Simulation summary

| Crystal | Symmetry | Method | Atomic volume [A^3/atom] |
|---|---|---|---|
| Cr4CuTe8 | F-43m | SevenNet-l3i5 (machine-learned potential) | 26 |
| Mo6Ti | C2/m | MACE-MPA-0 (machine-learned potential) | 16 |
| GeHfTi | P-62m | PBEsol | 17 |
| La2NiY | P4mm | r2SCAN+rVV10 | 28 |
| Al2H2O10SeTe | C2 | SevenNet-0+D3(BJ) (machine-learned potential) | 11 |
| Au2Cu4MgZn | C222 | OFR2 | 14 |
| Sn2Cd6TeSSe6 | Amm2 | r²SCAN | 24 |
| CsF4MgTl | I4mm | HSE06 | 18 |
| GeNi3RuSi3 | R3 | SevenNet-l3i5 (machine-learned potential) | 12 |
| Al3CuPt2 | P4/mmm | PBEsol | 14 |
| TaVMo2O11 | R3m | HSE06+D3 | 15 |
| GeSiSn2 | P6_3mc | GFN1-xTB (tight binding) | 28 |